zinc-blende silicon carbide, La_{C}, charge +3, La relaxed off the site, no free-carrier scattering, 1e20 defects/cm³ | HSE06 (partly with r2SCAN force constants) + T-matrix and Boltzmann transport (remark: the same calculation in r2SCAN missed its lab check on dopants that give free carriers; the defect's scattering is probably a little low; may not be converged in the phonon mesh; from a small supercell, whose images affect the defect strongly) | thermal conductivity (lattice part, 200 K) 159 W/m-K | thermal conductivity (lattice part, 400 K) 113 W/m-K | thermal conductivity (lattice part, 600 K) 89.9 W/m-K